Simulation summary

| Formula | Space group | System | Theory | Result |
|---|---|---|---|---|
| ordered Ba0.5Ca0.5O2 | P21/c, monoclinic | - | DFT-HSE06 | calculated lowest direct bandgap 4.22 eV; calculated SOC-corrected band gap 3.89 eV |
| TlBO2 | P-1, triclinic | - | DFT-r2SCAN | net magnetization 0.00 Bohr magnetons per atom |
| B1 SrTe | - | Rb atom occupying a Sr lattice site | r2SCAN, against HSE06's band edges | acceptor charge transition level referenced to the VBM 0.12 eV; depth of the deepest CTL from the closest band edge 0.12 eV |
| CuZr2N2S2 | R3m, rhombohedral | - | DFT-r2SCAN | B_0 130 GPa |
| BiAlO3 | Pmc21 | - | DFT-r2SCAN | E_form -2.26 eV/atom |
| tin niobium sulfide (SnNbS3) | P-1, triclinic | - | r2SCAN+rVV10 | net magnetization 0.00 Bohr magnetons per atom |
| Sc2Si2O7 | P43212 | interstitial F | r2SCAN, against HSE06's band edges | donor transition level below the conduction band minimum 4.90 eV; acceptor charge transition level referenced to the VBM 2.02 eV; depth of the deepest CTL from the closest band edge 2.02 eV |
| Ba2Sr2Ca2H7Cl4F(001) slab | Pmm2, orthorhombic | - | DFT-r2SCAN | E_surf 0.19 J m-2 |
| CuPt-ordered In2AsP | R3m | - | the study of doping limits (r2SCAN, against HSE06's band edges) | n-type Fermi-level limit below E_C -1.06 eV; E_F − E_V at the p-type doping limit -0.48 eV |
| Mo9O23F8(001) slab | P1, triclinic | - | r2SCAN+U+rVV10 | E_surf 0.10 J m-2 |
| ordered Ge0.0625Si0.9375C(10-10) slab | P3m1, trigonal | against: water | band alignment (HSE06, as a correction to r2SCAN+rVV10) | HSE06 driving force for photocatalytic H₂ evolution at pH 7 1.03 eV; depth of the valence band edge below the water oxidation level at pH 7 with the HSE06 hybrid functional 0.54 eV; lower of the HER and OER driving forces at pH 7 for the most stable facet (HSE06) 0.54 eV |
| intermetallic CaCu3 | R-3m, rhombohedral | - | DFT-r2SCAN | B_0 85 GPa |